Computed values

[AM05] InAlN2 (P3m1), Ge substituting for Al (site 2 of 2), under -0.75% of biaxial strain in the (0001) plane (on the ordered crystal's own axes), 1 in 8: calculated largest energy gap near the Fermi level = 0.232 eV, calculated gap between the highest occupied and lowest unoccupied levels = 0.000 eV [measured: Al0.5In0.5N (alloy, wurtzite, P63mc): optical gap 2.56 eV (film, sputtered on sapphire, degenerate n-type 10^20-10^21 cm-3, Burstein-Moss shifted)]
[GW (G0W0 from r²SCAN)] HfGeO4 (#141), neutral O-site vacancy (V_O), 36-atom cell: calculated largest energy gap near the Fermi level = 4.929 eV, calculated gap between the highest occupied and lowest unoccupied levels = 4.929 eV
[HSE06] AgCuAl2S4 (#121), Co-for-Al substitution (Co_Al), 1 in 8: calculated largest energy gap near the Fermi level = 2.067 eV, calculated gap between the highest occupied and lowest unoccupied levels = 0.000 eV, largest atomic spin magnetic moment = 2.552 μB
[B1WC] Pb3CdS4 (Imm2), In substituting for Pb (5-fold site), 1 in 9: calculated largest energy gap near the Fermi level = 0.909 eV, calculated gap between the highest occupied and lowest unoccupied levels = 0.000 eV
[HSE06+D3] ZrPtS3Se (P3m1): calculated largest energy gap near the Fermi level = 0.997 eV, calculated gap between the highest occupied and lowest unoccupied levels = 0.997 eV
[WC] half-Heusler ZrPdGe (F-43m), Pt substituting for Pd, 1 in 16: calculated largest energy gap near the Fermi level = 0.646 eV, calculated gap between the highest occupied and lowest unoccupied levels = 0.646 eV
[DD-PBE0] CdZn2S3 (#186): calculated largest energy gap near the Fermi level = 2.853 eV, calculated gap between the highest occupied and lowest unoccupied levels = 2.853 eV
[HSE06] Rb2MgCdF6 (#123), Br-for-F substitution (Br_F) (next to 2 Cd), 1 in 18: calculated largest energy gap near the Fermi level = 5.930 eV, calculated gap between the highest occupied and lowest unoccupied levels = 5.930 eV